DFT results

Within PBEsol ΔSCF on r2SCAN+rVV10 geometries, a surface Zr atom (bonded to 6 O, and to Se of the adsorbate; 1.7 Å below the adsorbate-free surface's top heavy atom) beside reacted H2Se (split into HSe (on Zr) and H (on O)) on hydroxylated monoclinic ZrO$_{2}$ ($\bar{1}$11) facet with 4.5 μ-OH groups per nm² (θ = 0.75 nm⁻²) (remark: its lab check passed, but had no case like this; other products may be lower; less sure for a transition metal in a compound) is found to have a zirconium 3d5/2 core-electron binding energy shift (ΔCEBE) from the same level in the substrate of -0.11 eV.